Computed values

## first intermediate in the aqueous cleavage of the Sn-N bond of SnF3-NHSn(OH)3 (a cluster model of the oxidised surface of a nitride of Sn) by H2O2 (keeping its O-O bond), 3 further explicit waters, etchant at 1 mol/L, a path on which the metal first binds the new group; at this point: with the bond whole and a new group other than water on the metal
ωB97M-V/SMD//B3LYP-D4 results
Sn-N Wiberg bond order (bond to the leaving group): 0.50
intrinsic atomic orbital charge on the central Sn: 2.05 e
intrinsic atomic orbital charge on the leaving N: -0.95 e